Computed values

Task: estimate the r2SCAN result for In3ScY5 [P-62m, no. 189].
Answer: electron occupation of the 4d subshell per yttrium atom 2.0, occupied Y 4d band center relative to the Fermi level -1.44 eV, electron occupation of the 3d subshell per scandium atom 1.7, occupied Sc 3d band center relative to the Fermi level -0.92 eV, electron occupation of the 5s subshell per indium atom 1.2 and occupied In 5s band center relative to the Fermi level -5.69 eV

Task: estimate the r²SCAN+rVV10 result for BrCl2CsEu [P4/mbm, no. 127].
Answer: electron occupation of the 4p subshell per bromine atom 5.5, centroid of the occupied Br 4p PDOS (E_VBM = 0) -4.95 eV, electron occupation of the 3p subshell per chlorine atom 5.5 and centroid of the occupied Cl 3p PDOS (E_VBM = 0) -5.20 eV

Q: What does r²SCAN+rVV10 give for Cs2KAg2Br7 [I4/mmm]?
A: The electron occupation of the 4p subshell per bromine atom is 5.6 and the occupied Br 4p band center relative to the Fermi level is -1.95 eV.

Task: estimate the r2SCAN result for BC3ClCsF9 [P213, no. 198].
Answer: electron occupation of the 3p subshell per chlorine atom 5.3, centroid of the occupied Cl 3p PDOS (E_VBM = 0) -1.00 eV, electron occupation of the 2p subshell per fluorine atom 5.4 and centroid of the occupied F 2p PDOS (E_VBM = 0) -4.27 eV

Task: estimate the r²SCAN+U result for AgZnCo2F8 [Cmmm].
Answer: electron occupation of the 2p subshell per fluorine atom 5.7 and centroid of the occupied F 2p PDOS (E_VBM = 0) -4.02 eV

Task: estimate the r2SCAN result for MgS14Si2Y6 [P3, no. 143].
Answer: electron occupation of the 4d subshell per yttrium atom 1.7, electron occupation of the 3p subshell per silicon atom 2.2, electron occupation of the 3p subshell per sulfur atom 4.8 and centroid of the occupied S 3p PDOS (E_VBM = 0) -2.17 eV

Q: What does r2SCAN give for NiSi2Zr [Cmcm, no. 63]?
A: The electron occupation of the 4d subshell per zirconium atom is 3.2, the occupied Zr 4d band center relative to the Fermi level is -2.99 eV, the electron occupation of the 3d subshell per nickel atom is 8.9, the occupied Ni 3d band center relative to the Fermi level is -3.18 eV, the electron occupation of the 3p subshell per silicon atom is 2.9 and the occupied Si 3p band center relative to the Fermi level is -4.78 eV.

Q: What does r2SCAN give for NaO6TaTe [P-31c, no. 163]?
A: The electron occupation of the 2p subshell per oxygen atom is 4.9 and the centroid of the occupied O 2p PDOS (E_VBM = 0) is -1.90 eV.

Task: estimate the r2SCAN result for CuRuZr4 [Cmmm, no. 65].
Answer: electron occupation of the 4d subshell per zirconium atom 3.1, occupied Zr 4d band center relative to the Fermi level -1.68 eV, electron occupation of the 4d subshell per ruthenium atom 7.4, occupied Ru 4d band center relative to the Fermi level -2.47 eV, electron occupation of the 3d subshell per copper atom 9.7 and occupied Cu 3d band center relative to the Fermi level -3.43 eV

Task: estimate the r²SCAN+U result for CrLaO4 [I41/amd, no. 141].
Answer: electron occupation of the 2p subshell per oxygen atom 4.7 and centroid of the occupied O 2p PDOS (E_VBM = 0) -3.99 eV

Task: estimate the r²SCAN+rVV10 result for H2I3Pu [P-1, no. 2].
Answer: electron occupation of the 6d subshell per plutonium atom 2.0, electron occupation of the 5f subshell per plutonium atom 5.3, centroid of the occupied Pu 5f PDOS (E_VBM = 0) -0.64 eV, electron occupation of the 1s subshell per hydrogen atom 1.0, centroid of the occupied H 1s PDOS (E_VBM = 0) -5.12 eV and electron occupation of the 5p subshell per iodine atom 5.2

Q: What does r²SCAN+U give for V3O7 [P21]?
A: The electron occupation of the 3d subshell per vanadium atom is 2.8, the centroid of the occupied V 3d PDOS (E_VBM = 0) is -4.34 eV, the electron occupation of the 2p subshell per oxygen atom is 4.8 and the centroid of the occupied O 2p PDOS (E_VBM = 0) is -3.79 eV.

Task: estimate the r2SCAN result for Bi3EuO16V4 [P-4m2, no. 115].
Answer: electron occupation of the 6p subshell per bismuth atom 1.1, centroid of the occupied Bi 6p PDOS (E_VBM = 0) -4.07 eV, electron occupation of the 3d subshell per vanadium atom 2.9, centroid of the occupied V 3d PDOS (E_VBM = 0) -3.28 eV, electron occupation of the 2p subshell per oxygen atom 4.8 and centroid of the occupied O 2p PDOS (E_VBM = 0) -2.33 eV

Q: What does r2SCAN give for AuNiScZn [F-43m, no. 216]?
A: The electron occupation of the 3d subshell per zinc atom is 10 and the occupied Zn 3d band center relative to the Fermi level is -7.42 eV.

Task: estimate the r2SCAN result for PSc2Te [R3m, no. 160].
Answer: electron occupation of the 3d subshell per scandium atom 1.9, occupied Sc 3d band center relative to the Fermi level -2.64 eV, electron occupation of the 3p subshell per phosphorus atom 4.1, occupied P 3p band center relative to the Fermi level -3.35 eV, electron occupation of the 5s subshell per tellurium atom 1.7 and occupied Te 5s band center relative to the Fermi level -11.97 eV

Q: What does r2SCAN give for GePd5Zr [P4/mmm, no. 123]?
A: The electron occupation of the 4d subshell per zirconium atom is 2.7, the occupied Zr 4d band center relative to the Fermi level is -3.73 eV, the electron occupation of the 4d subshell per palladium atom is 9.3, the occupied Pd 4d band center relative to the Fermi level is -3.86 eV, the electron occupation of the 4s subshell per germanium atom is 1.4 and the occupied Ge 4s band center relative to the Fermi level is -9.95 eV.

Task: estimate the r²SCAN+rVV10 result for C7H6Cl2N4 [P21/c, no. 14].
Answer: electron occupation of the 2p subshell per carbon atom 2.6, centroid of the occupied C 2p PDOS (E_VBM = 0) -5.02 eV, electron occupation of the 1s subshell per hydrogen atom 0.7, centroid of the occupied H 1s PDOS (E_VBM = 0) -5.04 eV, electron occupation of the 2p subshell per nitrogen atom 3.3 and centroid of the occupied N 2p PDOS (E_VBM = 0) -4.27 eV

Task: estimate the r2SCAN result for Ba3Ir2Si4 [C2/m, no. 12].
Answer: electron occupation of the 5p subshell per barium atom 6.0, occupied Ba 5p band center relative to the Fermi level -13.76 eV, electron occupation of the 5d subshell per iridium atom 8.2, occupied Ir 5d band center relative to the Fermi level -3.10 eV, electron occupation of the 3p subshell per silicon atom 3.2 and occupied Si 3p band center relative to the Fermi level -3.11 eV

Q: What does r²SCAN+rVV10 give for C15H19NO3 [P21, no. 4]?
A: The electron occupation of the 2p subshell per carbon atom is 2.8, the centroid of the occupied C 2p PDOS (E_VBM = 0) is -4.88 eV, the electron occupation of the 1s subshell per hydrogen atom is 0.7, the centroid of the occupied H 1s PDOS (E_VBM = 0) is -5.27 eV, the electron occupation of the 2p subshell per oxygen atom is 4.6 and the centroid of the occupied O 2p PDOS (E_VBM = 0) is -3.93 eV.

Task: estimate the r2SCAN result for VCr4Ir5 [P4/mmm].
Answer: electron occupation of the 3d subshell per vanadium atom 3.9, occupied V 3d band center relative to the Fermi level -2.17 eV, electron occupation of the 3d subshell per chromium atom 5.0, occupied Cr 3d band center relative to the Fermi level -2.02 eV, electron occupation of the 5d subshell per iridium atom 7.9 and occupied Ir 5d band center relative to the Fermi level -3.28 eV

Q: What does r2SCAN give for Ca3CuGa3Sn2 [P-62m]?
A: The electron occupation of the 5s subshell per tin atom is 1.5, the occupied Sn 5s band center relative to the Fermi level is -7.29 eV, the electron occupation of the 5p subshell per tin atom is 3.4 and the occupied Sn 5p band center relative to the Fermi level is -2.08 eV.

Task: estimate the r2SCAN result for B2MgO7U [Pbcm, no. 57].
Answer: electron occupation of the 2p subshell per oxygen atom 4.8 and centroid of the occupied O 2p PDOS (E_VBM = 0) -2.47 eV

Q: What does r²SCAN+rVV10 give for C14H15N3 [Cc, no. 9]?
A: The electron occupation of the 2p subshell per carbon atom is 2.8, the centroid of the occupied C 2p PDOS (E_VBM = 0) is -5.00 eV, the electron occupation of the 1s subshell per hydrogen atom is 0.7, the centroid of the occupied H 1s PDOS (E_VBM = 0) is -6.03 eV, the electron occupation of the 2p subshell per nitrogen atom is 3.7 and the centroid of the occupied N 2p PDOS (E_VBM = 0) is -4.90 eV.

Task: estimate the r2SCAN result for Al3CoSc3Sn2 [P-62m, no. 189].
Answer: electron occupation of the 5s subshell per tin atom 1.3, occupied Sn 5s band center relative to the Fermi level -8.29 eV, electron occupation of the 5p subshell per tin atom 3.2 and occupied Sn 5p band center relative to the Fermi level -3.10 eV